Compound, Space group, Case, expt., Method, Remark, Result
Al5Ag2, R-3m, -, -, DFT (PBE), -, "near-Fermi-level density of states (DOS, window half-width ≈ 0.4 eV) 0.354 states/eV per atom"
AlInCdO4, R3m, -, -, DFT (PBE), -, lowest zone-centre optic mode frequency (negative when imaginary) 69.62 1/cm
GaInAg2Se4, I-4, "(100) surface plane, 15.0 Å slab", -, PBE+D3, doubtful: it includes the strain energy of another functional's geometry, surface energy σ 0.80 J m⁻²
Na3SbS4, I-43m, "(001) surface, 7.1 Å film", -, DFT-LDA, -, valence band maximum below the vacuum level 6.43 eV
MoWNb, P3m1, "neutral antisite Mo on the Nb sublattice, 27-atom supercell", -, DFT (PBEsol), -, "near-Fermi-level density of states (DOS, window half-width ≈ 0.4 eV) 0.495 states/eV per atom"
α-SnS, Pnma, "(010) surface, 4.0 Å film", "SnS (Pnma): electron affinity 3.65 eV (single crystal, 300 K, XPS and IPES)", revPBE, -, electron affinity 3.71 eV
Ga2C3N6, R-3c, -, -, HSE06@PBE, -, calculated Eg 2.97 eV
RbKCs2S6, Cm, -, -, DFT (PBEsol), -, average high-frequency dielectric constant 4.135; long-wavelength index of refraction (isotropic average) 2.034
Ni2Co2Si7Ge, Fmm2, "neutral vacant Si site (site 3 of 5), supercell size: 24 atoms, reference: pure elements", -, DFT (PBEsol), doubtful: it includes the strain energy of another functional's geometry, E_form 2.46 eV
Sn2NiAg, P-3m1, "(10-10) surface plane, 7.2 Å slab", -, DFT-LDA, -, surface energy σ 1.28 J m⁻²
Th2Cu, I4/mcm, -, "a = 7.28 Å (CuAl2 type (C16), X-ray powder diffraction)", r2SCAN meta-GGA, "doubtful: the k-mesh, or the interpolation on it, may be too coarse", cell parameter a 7.326 Å; lattice constant c 5.682 Å
Zn5S2Se2Te, R3m, "(11-20) surface, 6.0 Å film", -, DFT (PBEsol), -, surface energy σ 0.37 J m⁻²
GeSc2Te4, I-4m2, "(100) surface plane, 5.9 Å slab", -, DFT (PBEsol), -, electron affinity 4.37 eV
sulvanite-type copper tantalum telluride, -, -, -, DFT (PBEsol), -, V/N 25.2 Å^3/atom
YNb6Sn6, P6/mmm, -, -, DFT-LDA, -, "near-Fermi-level density of states (DOS, window half-width ≈ 0.4 eV) 0.438 states/eV per atom"
In4Ga4SeS3Te4, -, sheet, -, HSE06@PBE, -, calculated Eg 2.18 eV
AgLi5Cl6, P-3m1, "substitutional Se on the Cl site (site 2 of 3), 1 in every 24 substituted", -, HSE06 hybrid DFT, -, calculated largest gap near EF 3.661 eV; calculated electronic gap between occupied and empty levels 0.000 eV; total spin magnetic moment of the cell 1 Bohr magnetons; maximum local spin moment 0.503 Bohr magnetons
InScO3, R32, -, -, DFT (PBEsol), -, elastic modulus C44 69.81 GPa; Poisson's ratio from the Hill-averaged bulk and shear moduli 0.326; polycrystalline longitudinal sound velocity 6.904 km/s; polycrystalline transverse sound velocity 3.511 km/s; Debye temperature (elastic) 509.4 K
MoW6N7, Cm, "neutral vacant N site (site 4 of 7), supercell size: 42 atoms, reference: pure elements", -, DFT (PBE), -, E_form -0.43 eV
CoRuTaTi, P4mm, "(110) surface plane, 8.6 Å slab", -, CHGNet 0.3.0 (machine-learned potential), -, surface energy σ 1.11 J m⁻²
Cu2As, P4/nmm, -, "a = 3.788, c = 5.942 Å (Cu2Sb type)", DFT (PBEsol), -, cell parameter a 3.750 Å; lattice constant c 5.855 Å
Al2NP, R3m, "(11-20) surface plane, 5.2 Å slab", -, PBE+D3(BJ), -, electron affinity 4.36 eV
PdTiSi2, P2_1/m, "(010) surface plane, 5.3 Å slab", -, DFT (PBEsol), -, average nearest-neighbor distance 2.431 Å; separation of the film's two opposite outermost atomic planes 4.101 Å; separation of the closest pair of atoms 2.331 Å
Pb5Sn2S4Se3, C2, "neutral Pb interstitial, 28-atom cell", -, DFT (PBEsol), -, calculated electronic gap between occupied and empty levels 0.158 eV